First-principles data

## Gd3Si5 on Si(001), with segregated Te
r2SCAN with HSE06 band edges results
remark: this method failed its lab check; 4f levels left out
electron barrier height: 0.78 eV
hole barrier height: 0.34 eV

## Er3Si5 on Si(001), with segregated Ba
r2SCAN with HSE06 band edges results
remark: this method failed its lab check; 4f levels left out
electron barrier height: 0.26 eV
hole barrier height: 0.86 eV

## TaIr3 contact to AlN (0001)
r2SCAN with HSE06 band edges results
remark: this method failed its lab check
electron barrier height: 3.39 eV
hole barrier height: 2.22 eV

## film of Ag (001) on LaAlO3 (10−10) (rhombohedral perovskite type)
r2SCAN+rVV10 with HSE06 band edges results
electron barrier height: 1.64 eV